{"compound": "rhombohedral Zn4CdSe5 (11-20)", "space_group": "R3m", "system": "t_film = 4.0 Å", "method": "PBE", "CBM depth below vacuum [eV]": 3.3}
{"compound": "GeBr2", "system": "two-dimensional crystal", "method": "PBE", "CBM depth below vacuum [eV]": 4.0}
{"compound": "HgSbSe3", "system": "two-dimensional crystal", "method": "PBE", "CBM depth below vacuum [eV]": 4.9}
{"compound": "monoclinic La2SO6 (0 0 1)", "space_group": "C2/c", "system": "t_film = 11.9 Å", "method": "PBEsol", "CBM depth below vacuum [eV]": 1.0}
{"compound": "monoclinic MoSeS", "space_group": "C2/m", "system": "two-dimensional crystal, 1-layer", "method": "HSE06@PBE", "CBM depth below vacuum [eV]": 3.5}
{"compound": "monoclinic AlGa2In2As5 (0 1 0)", "space_group": "Cm", "system": "t_film = 4.1 Å", "method": "PBEsol", "CBM depth below vacuum [eV]": 3.7}
{"compound": "rhombohedral FePSe3", "space_group": "R-3", "system": "two-dimensional crystal, 2 monolayers", "method": "PBE+D3(BJ)", "remark": "doubtful", "CBM depth below vacuum [eV]": 4.7}
{"compound": "rhombohedral ZnHg4Se5 (11-20)", "space_group": "R3m", "system": "t_film = 4.4 Å", "method": "PBE", "CBM depth below vacuum [eV]": 4.2}
{"compound": "trigonal Ga2InSbAs2 (11-20)", "space_group": "P3m1", "system": "t_film = 4.3 Å", "method": "HSE06", "CBM depth below vacuum [eV]": 3.5}
{"compound": "rhombohedral SnPb4Se5 (0 1 0)", "space_group": "R-3m", "system": "t_film = 4.3 Å", "method": "PBE", "CBM depth below vacuum [eV]": 3.3}
{"compound": "tetragonal SrBaCl4 (1 0 1)", "space_group": "P4/mmm", "system": "t_film = 12.3 Å", "method": "PBEsol+D3", "CBM depth below vacuum [eV]": 1.4}
{"compound": "beta-Si3N4 (0001)", "system": "t_film = 4.4 Å", "method": "PBEsol", "CBM depth below vacuum [eV]": 4.6, "observed": "Si3N4 (amorphous): electron affinity 2.1 eV"}
{"compound": "monoclinic W2SSe3", "space_group": "C2/m", "system": "two-dimensional crystal, 2 monolayers", "method": "LDA", "CBM depth below vacuum [eV]": 4.1}
{"compound": "monoclinic Al2ScInO6 (0 0 1)", "space_group": "P2_1/c", "system": "t_film = 10.3 Å", "method": "r²SCAN", "CBM depth below vacuum [eV]": 4.6}
{"compound": "SnSe2", "system": "neutral Sn vacancy in a sheet, under +1.5% of biaxial strain in its plane, 36-atom cell", "method": "PBEsol", "CBM depth below vacuum [eV]": 5.3}
{"compound": "Ge2SiC3", "space_group": "Cm", "system": "(010) surface, 6.4 Å film", "method": "PBE", "CBM depth below vacuum [eV]": 4.4}
{"compound": "monoclinic Sb4SSeTe4", "space_group": "Pm", "system": "two-dimensional crystal, 2 monolayers", "method": "PBE+D3(BJ)", "remark": "doubtful", "CBM depth below vacuum [eV]": 5.1}
{"compound": "BiSbSeTe2", "space_group": "R3m", "system": "sheet, 2 layers", "method": "PBE+D3(BJ)", "remark": "doubtful", "CBM depth below vacuum [eV]": 4.5}
{"compound": "trigonal Te (0001)", "system": "t_film = 5.9 Å", "method": "PBE", "CBM depth below vacuum [eV]": 4.8, "observed": "Te (hexagonal, P3121): electron affinity 4.44 eV"}
{"compound": "cubic ZnTe (1 1 0)", "system": "t_film = 8.7 Å", "method": "PBE", "CBM depth below vacuum [eV]": 3.5, "observed": "ZnTe (F-43m): electron affinity 3.5 eV (approximate value)"}
{"compound": "monoclinic Ga3Se2S", "space_group": "Cm", "system": "two-dimensional crystal, 2 monolayers", "method": "PBE+D3(BJ)", "remark": "doubtful", "CBM depth below vacuum [eV]": 4.2}
{"compound": "trigonal MoSeTe", "space_group": "P3m1", "system": "two-dimensional crystal, 4 monolayers", "method": "HSE06@PBE", "remark": "doubtful", "CBM depth below vacuum [eV]": 4.7}
{"compound": "tetragonal AlInN2 (1 1 0)", "space_group": "I-42d", "system": "t_film = 6.6 Å", "method": "PW91", "CBM depth below vacuum [eV]": 4.3}
{"compound": "monoclinic Zn3MgS3Se (0 1 0)", "space_group": "Cm", "system": "t_film = 3.9 Å", "method": "PBEsol", "CBM depth below vacuum [eV]": 3.2}